At the RPBE on r2SCAN+rVV10 geometries level, a shorted capacitor of wurtzite AlN (0001) between Ti-ended TiN(111) electrodes (8 cation planes thick, rock-salt TiN strained to fit the film, abrupt single-domain model, with 1 N added for each outermost cation at its top interface, polarized toward the top interface) (remark: not checked against measurements; includes any change in the interface's reconstruction) shows an uncorrected E_form relative to the stoichiometric interface, with the nitrogen chemical potential set by N2 at 0 K of -2.07 eV per N added.

At the LDA on r2SCAN+rVV10 geometries level, a shorted Hf0.5Zr0.5O2-based FeCAP (Pca21 phase, (111) orientation) with Ir(111) electrodes (6 cation planes thick, ordered alloy, fcc Ir strained to fit the film, abrupt single-domain model, polarization counted from cubic fluorite, with 1/2 N added for each outermost cation at its top interface, polarized toward the top interface) (remark: not checked against measurements; includes any change in the interface's reconstruction) shows an uncorrected E_form relative to the stoichiometric interface, with the nitrogen chemical potential set by N2 at 0 K of -0.22 eV per N added.